Crystal & Symmetry & Case & Functional & Computed electronic band gap [eV] & lab value \\
\hline
MgCdSi2P4 & I-4 & - & DD-r²SCANH with spin-orbit coupling & 2.3 & - \\
diniobium carbide & P$\bar{3}$m1, No. 164 & - & r²SCAN & 0.0 & NbC0.5 (alloy, orthorhombic): band gap 0 eV (a metal, no gap) \\
AgP$_3$Se$_6$ & C2, No. 5 & - & HSE & 1.5 & - \\
BaPtTeO6 & P312 & - & r²SCANh & 3.6 & - \\
Ba$_2$SrAl$_3$N$_5$ & P$\bar{1}$, No. 2 & without spin polarization & r²SCAN & 2.6 & - \\
Sc$_2$TeS$_2$ & Immm, No. 71 & - & DD-r²SCANH with spin-orbit coupling & 1.6 & - \\
Mg2ZnSeS2 & Cmc21 & - & HSE & 3.8 & - \\
MgCd$_4$S$_5$ & I$\bar{4}$, No. 82 & - & HSE & 2.5 & - \\
SrRhO$_3$ & I4/mcm, No. 140 & - & r²SCAN & 0.0 & - \\
BaPdAl$_4$ & Pmma, No. 51 & - & r²SCAN & 0.0 & - \\
CaIn$_2$I$_8$ & C2/m, No. 12 & - & r²SCAN+rVV10 & 2.1 & - \\
CsCuTe$_3$ & C2/c, No. 15 & - & HSE & 0.9 & - \\
CuPt2S4 & P2/m & - & r²SCAN & 0.3 & - \\
Mg$_{17}$CdAl$_{11}$ & Cm, No. 8 & - & r²SCAN & 0.0 & - \\
La$_3$Ir$_4$Ge$_4$ & Immm, No. 71 & - & r²SCAN+rVV10 & 0.0 & - \\
NbMo$_4$ & C2/m, No. 12 & - & r²SCAN & 0.0 & - \\